Calculations on a Zn atom (with a share of the trapped electrons; neighbours O at 1.96, 2.01 and 2.16 Å; nearest metal Ga at 2.61 Å; 1.9 Å from the defect) at an O vacancy holding one H (charge -1; as H on metal; the missing O was bonded to 1 Ga and 3 Zn; nearest metals Ga at 1.7 Å, Zn at 1.9 Å, Zn at 2.1 Å, Zn at 2.3 Å and Ga at 3.5 Å) in a-Ga-Zn-O (cation ratio Ga:Zn = 1:2) with HSE06 ΔSCF on r2SCAN geometries (remark: not checked against measurements; a learned potential made the glass; metals trap two of the electrons, and in HSE06 such forms are almost never as stable as charge +1; without the cell's charged background, about 0.2 eV higher per unit of positive charge) yield an E$_{B}$(Zn 2p) − ⟨E$_{B}$(Zn 2p, defect-free film)⟩ of -0.16 eV.
With RPBE ΔSCF on r2SCAN+rVV10 geometries, we obtain for an S atom (bonded to 4 F, and to Ir of the surface) of intact adsorbed SF4 on Ir(111) with a quarter monolayer of O adsorbed at fcc hollows in a (2×2) pattern (coverage 0.98 × 10¹⁴ cm⁻²) (remark: its lab check passed, but had no case like this; at best metastable, as a reacted form is lower) a S 2p3/2 core-level binding energy (CLBE, Fermi-level reference, aligned to one measured peak) of 168.13 eV.
Calculations on nickel at an interstitial site in α-Al$_{2}$O$_{3}$ (#167) (charge +2, spin 1, about S6 symmetry, nucleus: Al with 6 O at 1.82 to 1.98 Å and 1 Ni at 2.24 Å, 2.24 Å from the atom with the most spin, mean of 2 alike) with PBEsol on HSE06 geometries yield a ²⁷Al quadrupolar coupling constant of -2.62 MHz and an integrated spin magnetization in the atom's Voronoi volume of -0.005 electrons.
Calculations on an O atom (bonded to 2 Ga and 1 Zn; 2.39 Å from the defect) at an O vacancy (charge +2; the missing O was bonded to 2 Ga and 1 Zn; nearest metals Zn at 2.1 Å, Ga at 2.4 Å, Ga at 2.6 Å, Ga at 2.9 Å and Ga at 3.2 Å) in a-Ga-Zn-O (cation ratio Ga:Zn = 5:1) with LAK on r2SCAN geometries (remark: such values missed their lab check; a learned potential made the glass) yield a ¹⁷O C_Q of 6.47 MHz.